First-principles data

Cl6LiRbSn (#149), (0001) in-plane biaxial strain of -1.6% | r2SCAN | strain energy per atom: 1.410 meV per atom | direction-averaged in-plane stress σip (positive for tension): -0.483 GPa
V3Cu2 (I4/mmm) | vdW-DF2 | electronic density of states near the Fermi level (within about 0.2 eV): 0.775 states/eV per atom
LaPdSi (I41md), +1.5% uniaxial strain along [110] | PBEsol (remark: without LO-TO splitting) | maximum zone-center phonon frequency (no LO-TO splitting): 322 cm-1
CdGeLi2S2Te2 (#42) | HSE06 | effective mass of electrons: 0.30 m_e